Compound & Space group & Case & Theory & Remark & Minimum Ni–Al distance at maximum stress among atoms that are neighbors in the unstrained crystal [Å] & Maximum Ni–Al bond length at peak stress (bonds as defined in the unstrained crystal) [Å] & Shortest Ni–Ni bond length at peak stress among bonds present in the unstrained crystal [Å] & d$_{max}$(Ni–Ni) at peak stress over the neighbour pairs of the undeformed lattice [Å] & Shortest Al–Al bond length at peak stress among bonds present in the unstrained crystal [Å] & d$_{max}$(Al–Al) at peak stress over the neighbour pairs of the undeformed lattice [Å] \\
\hline
NiAl & Pm-3m & in shear on (112) along [11-1], other stresses relaxed & DFT (r2SCAN) & past the first instability in r2SCAN & 2.44 & 2.87 & 2.58 & 3.12 & 2.58 & 3.12 \\